DFT results

Crystal & System & Theory & Remark & Result \\
\hline
a-SiO$_2$ (4.1 OH/nm²) & Si atom (in Cl4Si2; bonded to Cl and Si, and to 2 O of the surface) of the adsorbed product of the step O-H* + O-Si(SiCl3)Cl2* → (O)2Si(SiCl3)Cl* + HCl (earlier: Si2Cl6 binds at O-H and loses Cl as HCl; SiCl3 = trichlorosilyl), coverage 0.69 × 10¹⁴ cm⁻² & r2SCAN on r2SCAN+rVV10 geometries & one small patch, and a learned potential made the glass; the surface is metastable, as it has a lower form; the product may have lower forms & Bader charge of Si (ground state) 2.51 e; Bader charge of Si (with the core hole, counting its charge) 1.95 e; adsorbate's gain of Bader electrons with the core hole (which overstates the charge transfer) 0.38 \\
bare Si(111), with adatoms and rest atoms (2×2) & surface Si atom (bonded to 3 Si; 0.7 Å below the surface's top heavy atom; one of 3 alike) & r2SCAN on r2SCAN+rVV10 geometries & the real surface's full reconstruction is left out & Bader charge of Si (ground state) 0.30 e; Bader charge of Si (with the core hole, counting its charge) -1.09 e \\